DFT results

At the HSE06 level, interstitial Ni in wurtzite GaN (space group P63mc) (charge +1, spin 1/2, about Cs symmetry, nucleus: Ga with 4 N at 1.89 to 2.05 Å and 1 Ni at 2.42 Å, 2.42 Å from the atom with the most spin) (remark: the isotropic part lacks core polarization) shows a gallium-69 contact hyperfine constant of -13.6 MHz and a Ga-69 dipolar hyperfine constant A_dip (A∥ = A_iso + 2A_dip) of -0.61 MHz.